Computed values

With r2SCAN+rVV10, we obtain for the (010) AlAsCa<sub>2</sub>Ge surface in P2<sub>1</sub>/m (16.9 Å thick film) a surface energy σ of 1.01 J/m2.

Calculations on the (001) InNi<sub>4</sub>Sn<sub>6</sub> surface in I-42m (9.4 Å thick film) with DFT-r2SCAN yield a surface energy σ of 0.52 J/m2.

With DFT-r2SCAN, we obtain for the (110) AgCa<sub>5</sub> surface in P4/mmm (10.7 Å thick film) a surface energy σ of 0.54 J/m2.

Calculations on the (0001) surface of U2N3 in P-3m1 (11.3 Å film) with DFT (LDA) (remark: doubtful: it includes the strain energy of another functional's geometry) yield a surface energy σ of 1.56 J/m2.

With r2SCAN+rVV10, we obtain for the (100) CrCuO<sub>3</sub>SSr<sub>2</sub> surface in P4/nmm (7.7 Å thick film) (remark: doubtful: it includes the strain energy of another functional's geometry) a surface energy σ of 1.14 J/m2.

Calculations on the (110) surface of VGeO4 in I41md (8.9 Å film) with DFT-r2SCAN yield a surface energy σ of 1.14 J/m2.

With DFT-r2SCAN, we obtain for the (001) surface of Ba3AuAg3 in C2/m (15.9 Å film) a surface energy σ of 0.48 J/m2.

With TM, we obtain for the (10-10) B<sub>6</sub>V<sub>2</sub>W surface in P6/mmm (9.0 Å thick film) (remark: doubtful: it includes the strain energy of another functional's geometry) a surface energy σ of 3.06 J/m2.

Calculations on the (100) surface of ZrFe4Si2 in P42/mnm (3.4 Å film) with DFT-HSE06 (remark: doubtful: it includes the strain energy of another functional's geometry) yield a surface energy σ of 2.22 J/m2.

With DFT-r2SCAN, we obtain for the (110) surface of Pd2Ni2Zn3 in R-3m (10.5 Å film) (remark: doubtful: it includes the strain energy of another functional's geometry) a surface energy σ of 1.57 J/m2.

With DFT (LDA), we obtain for the (11-20) CuSiY surface in P6<sub>3</sub>/mmc (8.2 Å thick film) (remark: doubtful: it includes the strain energy of another functional's geometry) a surface energy σ of 1.81 J/m2.

With DFT-r2SCAN, we obtain for the (001) HfSnZr surface in Pnma (13.6 Å thick film) a surface energy σ of 1.77 J/m2.

With SCAN+rVV10, we obtain for the (110) AlCoCuNi surface in F-43m (7.9 Å thick film) (remark: doubtful: it includes the strain energy of another functional's geometry) a surface energy σ of 1.94 J/m2.

With MACE-MPA-0 (machine-learned potential), we obtain for the (11-20) AsPtSr surface in P-6m2 (4.3 Å thick film) (remark: doubtful) a surface energy σ of 0.69 J/m2.

Calculations on the (11-20) CoCu<sub>2</sub>Ni surface in R-3m (3.7 Å thick film) with HISS (remark: doubtful: it includes the strain energy of another functional's geometry) yield a surface energy σ of 1.49 J/m2.

Calculations on the (100) surface of UIrSi3 in I4mm (4.1 Å film) with MS0 (remark: doubtful: it includes the strain energy of another functional's geometry) yield a surface energy σ of 1.43 J/m2.

Calculations on the (11-20) surface of IrRh2Pt in R-3m (6.8 Å film) with DFT-PBEsol yield a surface energy σ of 2.82 J/m2.

Calculations on the (010) Hg<sub>3</sub>S<sub>4</sub>Zn surface in Cm (4.0 Å thick film) with MACE-MPA-0 (machine-learned potential) yield a surface energy σ of 0.14 J/m2.

Calculations on the (100) As<sub>3</sub>GaIn<sub>2</sub> surface in Cmc2<sub>1</sub> (8.2 Å thick film) with DFT-PBEsol yield a surface energy σ of 0.49 J/m2.

Calculations on the (11-20) Al<sub>2</sub>Ga<sub>2</sub>LaY surface in P-3m1 (4.3 Å thick film) with DFT-HSE06 (remark: doubtful: it includes the strain energy of another functional's geometry) yield a surface energy σ of 1.26 J/m2.

With r2SCAN+rVV10, we obtain for a (110) slab of germanium dioxide (GeO<sub>2</sub>) in C2/m (11.3 Å thick film) a surface energy σ of 2.13 J/m2.

Calculations on the (110) AlY<sub>2</sub>Zn surface in Fm-3m (7.5 Å thick film) with DFT-r2SCAN yield a surface energy σ of 1.18 J/m2.

With r2SCAN+SOC, we obtain for the (100) surface of ScPd2Cu in I4/mmm (10.1 Å film) a surface energy σ of 1.72 J/m2.

Calculations on the (110) Ca<sub>3</sub>In<sub>4</sub>Mg surface in P4/mmm (7.9 Å thick film) with HSEsol (remark: doubtful: it includes the strain energy of another functional's geometry) yield a surface energy σ of 0.69 J/m2.

Calculations on the (10-10) surface of BaMgAu in P-62m (7.0 Å film) with rMS-RPBEl (remark: doubtful: it includes the strain energy of another functional's geometry) yield a surface energy σ of 0.53 J/m2.

Calculations on the (100) Ag<sub>3</sub>MnSe<sub>4</sub> surface in I-42m (14.6 Å thick film) with AM05 (remark: doubtful: it includes the strain energy of another functional's geometry) yield a surface energy σ of 0.08 J/m2.

With PET-OMAD-S (machine-learned potential), we obtain for the (100) surface of BaZnO2 in Pnma (9.0 Å film) a surface energy σ of 0.95 J/m2.

Calculations on the (100) CuRhSe<sub>4</sub> surface in P2/m (14.4 Å thick film) with r2SCAN+SOC (remark: doubtful: it includes the strain energy of another functional's geometry) yield a surface energy σ of 0.46 J/m2.

Calculations on the (10-10) Co<sub>3</sub>GeHf<sub>2</sub> surface in P6<sub>3</sub>/mmc (4.3 Å thick film) with MACE-MPA-0 (machine-learned potential) yield a surface energy σ of 2.25 J/m2.

With DFT-r2SCAN, we obtain for the (010) GeN<sub>4</sub>Si<sub>2</sub> surface in P2<sub>1</sub>/m (5.9 Å thick film) a surface energy σ of 2.64 J/m2.

Calculations on the (100) As<sub>2</sub>Ga<sub>2</sub>In<sub>3</sub>Sb<sub>3</sub> surface in I-4m2 (6.6 Å thick film) with DFT-r2SCAN yield a surface energy σ of 0.53 J/m2.

Calculations on the (010) Au<sub>9</sub>Ti surface in C2/m (8.0 Å thick film) with PET-OMat-S (machine-learned potential) yield a surface energy σ of 1.06 J/m2.